- 4H-SiC (P63mc), S on C's site next to interstitial C, 4H polytype, charge +1, spin 1/2, on the hexagonal site of C, about C1 symmetry, nucleus: C with 1 C at 1.42 Å and 3 Si at 1.81 to 1.87 Å, 1.42 Å from the atom with the most spin: hybrid DFT (HSE06) principal ¹³C hyperfine coupling constant of smallest magnitude 10.1 MHz, A(¹³C) principal value (second largest in magnitude) -14.2 MHz, A(¹³C) principal value (largest in magnitude) -16.8 MHz, core spin-polarisation contribution to the ¹³C Fermi contact term -7.62 MHz
- cubic diamond (carbon), single vacancy neighboring a single vacancy, charge -1, spin 1/2, about Cs symmetry, nucleus: C with 4 C at 1.54 to 1.55 Å, 5.3 Å from the atom with the most spin, mean of 2 alike: hybrid DFT (HSE06) (remark: may be spin-contaminated) principal ¹³C hyperfine coupling constant of smallest magnitude -23.7 MHz, A(¹³C) principal value (second largest in magnitude) -24.0 MHz, A(¹³C) principal value (largest in magnitude) -35.7 MHz, core spin-polarisation contribution to the ¹³C Fermi contact term 3.78 MHz